Compound  Symmetry  Case  Functional  Remark  Result
PdPb  Cmcm, No. 63  -  AM05  -  elastic constant C13 73.78 GPa; elastic constant C33 149.8 GPa; elastic constant C44 42.31 GPa; Poisson's ratio (Hill average) 0.385; longitudinal speed of sound in a polycrystal 3.205 km/s; transverse speed of sound in a polycrystal 1.388 km/s
Sc₂S₂Se  R3m, No. 160  -  rev-vdW-DF2  -  elastic constant C13 12.93 GPa; elastic constant C33 47.98 GPa; elastic constant C44 11.67 GPa; Poisson's ratio (Hill average) 0.246
CsNaPo  P4/nmm  -  PBEsol  -  elastic constant C13 11.51 GPa; elastic constant C33 21.88 GPa; elastic constant C44 5.53 GPa; median energy of the optical transitions 4.091 eV; Poisson's ratio (Hill average) 0.294; longitudinal speed of sound in a polycrystal 2.232 km/s
GdCu₂O₄  I4₁/a, No. 88  -  PBEsol  -  elastic constant C13 126.1 GPa; elastic constant C33 387.1 GPa; elastic constant C44 56.92 GPa; largest spin moment on one atom 6.899 μB; Poisson's ratio (Hill average) 0.353; longitudinal speed of sound in a polycrystal 5.665 km/s
Co3Ni5  I-4m2  -  PBEsol  -  elastic constant C13 190.2 GPa; elastic constant C33 330.4 GPa; elastic constant C44 164.6 GPa; largest spin moment on one atom 1.712 μB; Poisson's ratio (Hill average) 0.286; longitudinal speed of sound in a polycrystal 6.442 km/s
aluminium sulphide  I4₁md, No. 109  -  r2SCAN  -  elastic constant C13 14.19 GPa; elastic constant C33 59.70 GPa; elastic constant C44 24.15 GPa; Poisson's ratio (Hill average) 0.236; longitudinal speed of sound in a polycrystal 5.562 km/s; transverse speed of sound in a polycrystal 3.269 km/s
Cu₂Al  I4/mmm, No. 139  lattice fixed to that of Ni₂Al  HSE06  -  elastic constant C13 204.4 GPa; elastic constant C33 199.2 GPa; elastic constant C44 159.0 GPa; transverse speed of sound in a polycrystal 2.938 km/s; elastic Debye temperature 439.1 K
LiLa₂AuO₂Se₂  P-4m2, No. 115  -  PBEsol  -  elastic constant C13 52.54 GPa; elastic constant C33 88.69 GPa; elastic constant C44 28.34 GPa; Poisson's ratio (Hill average) 0.301; longitudinal speed of sound in a polycrystal 4.021 km/s; transverse speed of sound in a polycrystal 2.145 km/s
U₂N₂Te  P-3m1, No. 164  -  PBEsol  -  elastic constant C13 71.94 GPa; elastic constant C33 190.1 GPa; elastic constant C44 85.74 GPa; Poisson's ratio (Hill average) 0.269; longitudinal speed of sound in a polycrystal 4.351 km/s; transverse speed of sound in a polycrystal 2.448 km/s
Nb₃Co₂Al₃  P-62m, No. 189  -  PBEsol  -  elastic constant C13 134.7 GPa; elastic constant C33 225.3 GPa; elastic constant C44 94.89 GPa; largest spin moment on one atom 0.612 μB; Poisson's ratio (Hill average) 0.302; longitudinal speed of sound in a polycrystal 6.420 km/s
BaRhO₆Br  P312, No. 149  -  PBEsol  -  elastic constant C13 51.89 GPa; elastic constant C33 126.6 GPa; elastic constant C44 36.05 GPa; Poisson's ratio (Hill average) 0.312; longitudinal speed of sound in a polycrystal 5.349 km/s; transverse speed of sound in a polycrystal 2.797 km/s
AuAlSiSe₄  I-4, No. 82  -  HSE06  -  elastic constant C13 31.81 GPa; elastic constant C33 63.22 GPa; elastic constant C44 29.43 GPa; Poisson's ratio (Hill average) 0.256; longitudinal speed of sound in a polycrystal 3.579 km/s; transverse speed of sound in a polycrystal 2.049 km/s
Pt₂PdMn₃  P3m1, No. 156  -  PBEsol  not the ground state  elastic constant C13 96.33 GPa; elastic constant C33 298.9 GPa; elastic constant C44 69.88 GPa; largest spin moment on one atom 3.552 μB; Poisson's ratio (Hill average) 0.300; longitudinal speed of sound in a polycrystal 4.471 km/s
Cd₃BeSe₄  R3m, No. 160  -  PBEsol  -  elastic constant C13 40.89 GPa; elastic constant C33 107.9 GPa; elastic constant C44 15.39 GPa; Poisson's ratio (Hill average) 0.361; longitudinal speed of sound in a polycrystal 3.767 km/s; transverse speed of sound in a polycrystal 1.759 km/s
ZrIr2Co  P4/mmm  -  HSE06  -  elastic constant C13 202.0 GPa; elastic constant C33 415.1 GPa; elastic constant C44 186.4 GPa; Poisson's ratio (Hill average) 0.255; longitudinal speed of sound in a polycrystal 5.546 km/s; transverse speed of sound in a polycrystal 3.179 km/s
Mn₂Fe₃Pt₅  P4/mmm, No. 123  lattice fixed to that of Mn₂Fe₃Ni₅  PBEsol  doubtful  elastic constant C13 339.9 GPa; elastic constant C33 722.3 GPa; elastic constant C44 326.8 GPa; largest spin moment on one atom 1.810 μB; Poisson's ratio (Hill average) 0.271; longitudinal speed of sound in a polycrystal 6.811 km/s
Ag₂UF₈  I4/mmm, No. 139  -  PBEsol  -  elastic constant C13 36.89 GPa; elastic constant C33 92.58 GPa; elastic constant C44 5.96 GPa; Poisson's ratio (Hill average) 0.424; longitudinal speed of sound in a polycrystal 2.665 km/s; transverse speed of sound in a polycrystal 0.969 km/s
FeRh3Al2  P4/mmm  -  PBEsol  -  elastic constant C13 171.8 GPa; elastic constant C33 312.8 GPa; elastic constant C44 128.0 GPa; largest spin moment on one atom 3.111 μB; magnetocrystalline anisotropy (positive for an easy axis) -0.004 meV/atom; magnetocrystalline anisotropy per volume (positive for an easy axis) -0.045 MJ/m³
TiMoCN  P4/mmm, No. 123  -  PBEsol  -  elastic constant C13 128.0 GPa; elastic constant C33 748.6 GPa; elastic constant C44 158.4 GPa; Poisson's ratio (Hill average) 0.290; longitudinal speed of sound in a polycrystal 8.612 km/s; transverse speed of sound in a polycrystal 4.685 km/s
Na₂GeMoN₄  I-4, No. 82  -  PBEsol  -  elastic constant C13 61.63 GPa; elastic constant C33 96.51 GPa; elastic constant C44 52.03 GPa; Poisson's ratio (Hill average) 0.278; longitudinal speed of sound in a polycrystal 5.715 km/s; transverse speed of sound in a polycrystal 3.171 km/s
GaSnO3  P-31m  -  r2SCAN  -  elastic constant C13 59.68 GPa; elastic constant C33 152.0 GPa; elastic constant C44 22.26 GPa; Poisson's ratio (Hill average) 0.331; longitudinal speed of sound in a polycrystal 5.558 km/s; transverse speed of sound in a polycrystal 2.793 km/s
MnPd₂Pt₉  P4/mmm, No. 123  lattice fixed to that of MnCo₂Pt₉  r2SCAN  -  elastic constant C13 243.9 GPa; elastic constant C33 357.2 GPa; elastic constant C44 106.8 GPa; largest spin moment on one atom 4.093 μB; Poisson's ratio (Hill average) 0.367; longitudinal speed of sound in a polycrystal 4.540 km/s
Fe₅Ga  P4/mmm, No. 123  lattice fixed to that of Fe₅Si  PBEsol  doubtful: it relaxed to a cell whose proportions differ from the given one's by over 8%  elastic constant C13 199.6 GPa; elastic constant C33 311.9 GPa; elastic constant C44 152.1 GPa; largest spin moment on one atom 2.099 μB; Poisson's ratio (Hill average) 0.301
NaLiTa2S4  P-3m1  -  PBEsol  -  elastic constant C13 43.22 GPa; elastic constant C33 143.5 GPa; elastic constant C44 49.12 GPa; Poisson's ratio (Hill average) 0.227; longitudinal speed of sound in a polycrystal 5.076 km/s; transverse speed of sound in a polycrystal 3.016 km/s
Zn₂SbMn₃O₈  R-3m, No. 166  -  r2SCAN  not the ground state  elastic constant C13 103.6 GPa; elastic constant C33 288.8 GPa; elastic constant C44 55.19 GPa; largest spin moment on one atom 4.046 μB; Poisson's ratio (Hill average) 0.334; longitudinal speed of sound in a polycrystal 6.501 km/s
Ag₂MoTe₄  I-42m, No. 121  -  r2SCAN+rVV10  -  elastic constant C13 13.38 GPa; elastic constant C33 28.99 GPa; elastic constant C44 12.48 GPa; Poisson's ratio (Hill average) 0.255
hexagonal tantalum diboride  -  -  r2SCAN+rVV10  -  elastic constant C13 213.4 GPa; elastic constant C33 466.0 GPa; elastic constant C44 227.3 GPa; Poisson's ratio (Hill average) 0.231; longitudinal speed of sound in a polycrystal 6.973 km/s; transverse speed of sound in a polycrystal 4.125 km/s
Nb₂Ga  I4/mmm, No. 139  -  PBEsol  -  elastic constant C13 116.1 GPa; elastic constant C33 291.3 GPa; elastic constant C44 60.19 GPa; Poisson's ratio (Hill average) 0.321; longitudinal speed of sound in a polycrystal 5.610 km/s; transverse speed of sound in a polycrystal 2.878 km/s
Fe₇Pt₃PdNi₃  P4mm, No. 99  -  PBEsol  -  elastic constant C13 163.8 GPa; elastic constant C33 312.0 GPa; elastic constant C44 130.2 GPa; largest spin moment on one atom 2.861 μB; Poisson's ratio (Hill average) 0.292; longitudinal speed of sound in a polycrystal 5.431 km/s
Ca₂ZnS₃  P-3m1, No. 164  -  r2SCAN  -  elastic constant C13 43.86 GPa; elastic constant C33 125.7 GPa; elastic constant C44 29.16 GPa; Poisson's ratio (Hill average) 0.387; longitudinal speed of sound in a polycrystal 5.390 km/s; transverse speed of sound in a polycrystal 2.318 km/s
CaLa₂IrO₆  R-3, No. 148  -  PBEsol  -  elastic constant C13 78.07 GPa; elastic constant C33 159.8 GPa; elastic constant C44 38.54 GPa; largest spin moment on one atom 0.508 μB; Poisson's ratio (Hill average) 0.341; longitudinal speed of sound in a polycrystal 4.921 km/s
CuAl₃As₂Te₂  P-4m2, No. 115  -  PBEsol  -  elastic constant C13 50.69 GPa; elastic constant C33 91.39 GPa; elastic constant C44 39.64 GPa; Poisson's ratio (Hill average) 0.294; longitudinal speed of sound in a polycrystal 4.806 km/s; transverse speed of sound in a polycrystal 2.595 km/s